Simulation summary

At the r2SCAN+rVV10 level, Ruddlesden-Popper Sr4Ti3O10 ((001) film at -2% biaxial strain, space group Cmce) (remark: not checked against measurements) shows an effective co-ordination number of titanium of 5.9, a largest deviation of Ti from its ideal lattice site of 0.04 Å and a largest deviation of O from its ideal lattice site of 0.25 Å.
According to r2SCAN+rVV10, the tetragonal polymorph of ZrO2 (P42/nmc) with titanium replacing 6.25% of the host cations (epitaxial constraint: polar phase (111), biaxial strain +2%, orientation of lowest energy for this phase, 1 SQS, Zr30Ti2O64) has an ECN(Ti) of 4.8, an average length of bonds to Ti of 1.930 Å, an ECN(Zr) of 6.3, an average length of bonds to Zr of 2.139 Å, an ECN(O) of 3.1 and an average length of bonds to O of 2.122 Å.
According to r2SCAN+rVV10, monoclinic ZrO2 (P21/c) alloyed with Ti at 12.5% of the metal sites (epitaxial constraint: polar phase (001), biaxial strain +2%, orientation of lowest energy for this phase, 1 SQS, Zr28Ti4O64) has an ECN(Ti) of 5.7, an average length of bonds to Ti of 2.002 Å, an ECN(Zr) of 6.6, an average length of bonds to Zr of 2.134 Å, an ECN(O) of 3.3 and an average length of bonds to O of 2.119 Å.
According to r2SCAN+rVV10, oxygen-deficient Ga-doped rutile TiO2 (2 Ti-site Ga and 1 O vacancy in 8 f.u.) (film orientation: (110), biaxial strain: 0%, space group: Cm, configuration: lowest in energy found) (remark: not checked against measurements; for one orientation of the dopants) has an effective co-ordination number of titanium of 5.6, a largest deviation of Ti from its ideal lattice site of 0.30 Å and a largest deviation of O from its ideal lattice site of 0.24 Å.
At the r2SCAN+rVV10 level, polar orthorhombic Hf0.5Zr0.5O2 with Ti substituting for 6.25% of the cations ((001) epitaxial film, -1% biaxial strain, alloy modeled by one Hf15Zr15Ti2O64 SQS) shows an ECN(Ti) of 6.2, an average length of bonds to Ti of 2.022 Å, an ECN(Hf) of 6.8, an average length of bonds to Hf of 2.123 Å, an ECN(Zr) of 6.8 and an average length of bonds to Zr of 2.135 Å.
At the r2SCAN+rVV10 level, TiO2 in the rutile structure with Al on 1 of the Ti sites and F on 1 of the O sites in 8 formula units (pseudomorphic (110) film on IrO2, lowest-energy arrangement identified, monoclinic Cm) (remark: not checked against measurements) shows an effective co-ordination number of titanium of 5.1, a largest deviation of Ti from its ideal lattice site of 0.28 Å, a largest deviation of O from its ideal lattice site of 0.06 Å and a largest deviation of F from its ideal lattice site of 0.15 Å.
According to r2SCAN+rVV10, polar orthorhombic (Pca21) HfO2 with Ti on 6.25% of the cation sites ((001) film at +2% biaxial strain, one quasi-random Hf30Ti2O64 cell) has an ECN(Ti) of 5.4, an average length of bonds to Ti of 1.986 Å, an ECN(Hf) of 6.6, an average length of bonds to Hf of 2.137 Å, an ECN(O) of 3.3 and an average length of bonds to O of 2.126 Å.
At the r2SCAN+rVV10 level, SrTiO3 perovskite with 2 H_i and 1 V_Sr per 8 f.u. (cell relaxed to zero stress, most favorable configuration found, in space group Pm) (remark: not checked against measurements) shows an effective co-ordination number of titanium of 5.5, a largest deviation of Ti from its ideal lattice site of 0.17 Å, a largest deviation of O from its ideal lattice site of 0.43 Å, a mean H–X distance (X = bonded atom) of 0.967 Å, a length of the shortest bond to any hydrogen atom of 0.967 Å and an effective co-ordination number of hydrogen of 1.
At the r2SCAN+rVV10 level, the perovskite phase of SrTiO3 ((110) film clamped to the lattice of LaNiO3, space group Imm2) (remark: not checked against measurements) shows an effective co-ordination number of titanium of 6, a largest deviation of Ti from its ideal lattice site of 0.02 Å and a largest deviation of O from its ideal lattice site of 0.22 Å.
At the r2SCAN+rVV10 level, rutile TiO2–ZrO2 with (001) superlattice ordering (1 and 3 cation planes in turn, stress-free, space group Cmmm) (remark: not checked against measurements) shows an effective co-ordination number of titanium of 6, a largest deviation of Ti from its ideal lattice site of 0.00 Å and a largest deviation of O from its ideal lattice site of 0.10 Å.
According to r2SCAN+rVV10, monoclinic (P21/c) Hf0.5Zr0.5O2 with Ti on 12.5% of the cation sites (stress-free, one quasi-random Hf14Zr14Ti4O64 cell) has an ECN(Ti) of 6.0, an average length of bonds to Ti of 2.017 Å, an ECN(Hf) of 6.8, an average length of bonds to Hf of 2.124 Å, an ECN(Zr) of 6.7 and an average length of bonds to Zr of 2.134 Å.
According to r2SCAN+rVV10, tetragonal (P42/nmc) ZrO2 with Ti on 37.5% of the cation sites (stress-free, one quasi-random Zr20Ti12O64 cell) (remark: the tetragonal cell is distorted, and is tetragonal only on average) has an ECN(Ti) of 5.1, an average length of bonds to Ti of 1.935 Å, an ECN(Zr) of 6.4, an average length of bonds to Zr of 2.129 Å, an ECN(O) of 2.8 and an average length of bonds to O of 2.041 Å.